DFT results

Formula & Symmetry & Functional & Rigidity modulus [GPa] & Young's modulus (Y) [GPa] \\
\hline
B20 RhGe & P2_13 & DFT (r2SCAN) & 52 & 133 \\